Computed values

[r²SCAN on HSE06 geometries] monoclinic zirconium(IV) oxide, Nb_Zr-Ga_Zr associate, charge +1, spin 1/2, about C1 symmetry, nucleus: Nb with 7 O at 1.93 to 2.31 Å, part of the defect, 4.1 Å from the atom with the most spin (remark: not checked against measurements; a lower, rearranged state exists): quadrupole coupling eQVzz/h of ⁹³Nb = -86.0 MHz